- C6H4Br2S (#14): HSE06+D3 (remark: doubtful) electron band mass 4.41 m₀
- NaAuCl4 (#14): DFT-PBEsol electron band mass 0.74 m₀
- SnGe3Se3Te (#6): DFT (LDA) electron band mass 0.42 m₀
- Rb2ScSbSe4 (#10): TASK electron band mass 0.40 m₀